clean InSb(110), reaction AsH3(g) → AsH2* + H* (dissociative adsorption; AsH2 goes to the In atom and H to the Sb atom) at two bonded surface atoms (bare In and bare Sb), 1.80 nm² cell by r2SCAN+rVV10 (remark: not checked against measurements) -> adsorption energy before reaction (negative if bound) -0.55 eV, reaction energy relative to the separated reactants -0.16 eV, E_rxn at the most stable site found (product vs. separated reactants) -0.46 eV
amorphous ZrF₄ (a-ZrF₄), reaction Zr(CH3)3* + F* + Al(CH3)3(g) → Zr(CH3)4* + AlF(CH3)2(g) at a top Zr atom (originally bonded to 6 F), 1.39 nm² cell by ωB97M-V//r2SCAN+rVV10 (remark: not checked against measurements; one site of one small amorphous model) -> ligand-uptake reaction energy 1.67 eV
amorphous In-Ga-Zn-O (In:Ga:Zn = 2:1:2), O atom (bonded to 2 In and 1 Ga; 3.10 Å from the defect) at an O vacancy holding two H (charge +2; as one H on metal and a hydroxyl; the missing O was bonded to 1 In, 1 Ga and 1 Zn; nearest metals Ga at 1.7 Å, In at 2.3 Å, Zn at 2.4 Å, In at 3.3 Å and Zn at 3.4 Å) by HSE06 on r2SCAN geometries (remark: such values missed their lab check; a learned potential made the glass) -> ¹⁷O quadrupole coupling constant (C_Q) 5.43 MHz
hexagonal dipalladium silicide (Pd₂Si) in P-62m, #189, Au interstitial migration by PBEsol on r2SCAN geometries (remark: not checked against measurements; the whole cell distorts, so it may depend on the cell's size) -> migration barrier within the (001) plane 3.61 eV, upper bound on the barrier to 3D long-range migration, E_m 3.72 eV, formation energy of the highest transition state for Au migration, referenced to bulk Au 4.49 eV